First-principles data

Task: estimate the DFT (LDA) result for RhPt [P4/mmm].
Answer: average DOS within approximately ±0.2 eV of the Fermi level 1.732 states/eV per atom

Task: estimate the revPBE result for a (110)-oriented Si2CGe surface [Pmn21] (d_slab = 9.2 Å).
Answer: average DOS within approximately ±0.2 eV of the Fermi level 0.230 states/eV per atom

Task: estimate the DFT-r2SCAN result for PtAgCu2 [Pmm2].
Answer: average DOS within approximately ±0.2 eV of the Fermi level 0.328 states/eV per atom and Fermi velocity averaged over the Fermi surface 7.354 10⁵ m/s

Q: What does DFT-PBEsol give for a (010) thin film of Ga3Sn (thickness: approx. 8 Å, indexing: ordered cell, substitution: Ge for outermost Sn) (remark: doubtful)?
A: The average DOS within approximately ±0.2 eV of the Fermi level is 0.259 states/eV per atom.

Q: What does SCAN give for a (001) thin film of TiAl4 (≈10-Å-thick layer, film plane {310} in the underlying cubic frame)?
A: The average DOS within approximately ±0.2 eV of the Fermi level is 0.568 states/eV per atom.

Q: What does rev-vdW-DF2 give for 3R-NbS2?
A: The average DOS within approximately ±0.2 eV of the Fermi level is 0.870 states/eV per atom and the Fermi velocity averaged over the Fermi surface is 2.500 10⁵ m/s.

Task: estimate the DFT (LDA) result for α-Bi (remark: doubtful).
Answer: average DOS within approximately ±0.2 eV of the Fermi level 0.082 states/eV per atom

Task: estimate the DFT (LDA) result for a (10-10)-oriented AgPd2AuSn2 surface [P-3m1] (d_slab = 16.1 Å) (remark: doubtful: the cells may differ in a second way, such as a distortion that only some of them made, so their differences needn't come from the stated change).
Answer: average DOS within approximately ±0.2 eV of the Fermi level 0.341 states/eV per atom

Task: estimate the DFT-PBEsol result for a (100)-oriented MgSc2V2Cd surface [Cmmm] (d_slab = 5.7 Å).
Answer: average DOS within approximately ±0.2 eV of the Fermi level 1.115 states/eV per atom

Q: What does DFT-PBE give for a (100)-oriented Cu3Al2 surface [C2/m] (d_slab = 7.1 Å)?
A: The average DOS within approximately ±0.2 eV of the Fermi level is 0.344 states/eV per atom.

Q: What does DFT-PBE give for B2 CoAl?
A: The average DOS within approximately ±0.2 eV of the Fermi level is 0.447 states/eV per atom and the Fermi velocity averaged over the Fermi surface is 3.081 10⁵ m/s.

Q: What does DFT-PBEsol give for a (11-20) film of AgCd (about 8 Å thick) (remark: doubtful)?
A: The average DOS within approximately ±0.2 eV of the Fermi level is 0.432 states/eV per atom.

Task: estimate the DFT-r2SCAN result for K2NiF4-type Sr2CrO4.
Answer: average DOS within approximately ±0.2 eV of the Fermi level 0.381 states/eV per atom, spin polarization near the Fermi level 100 % and maximum local spin moment 1.663 μB

Q: What does DFT-PBE give for a (110)-oriented NbTaC2 surface [P4/mmm] (d_slab = 6.7 Å)?
A: The average DOS within approximately ±0.2 eV of the Fermi level is 0.411 states/eV per atom.

Task: estimate the rev-vdW-DF2 result for a sheet of NbW3S8 [Cm] (1 layer).
Answer: average DOS within approximately ±0.2 eV of the Fermi level 0.354 states/eV per atom

Q: What does DFT-PBEsol give for the (10-10) surface of CoNi [R-3m] (5.6 Å film)?
A: The average DOS within approximately ±0.2 eV of the Fermi level is 1.412 states/eV per atom, the spin polarization near the Fermi level is -78.47 % and the maximum local spin moment is 1.844 μB.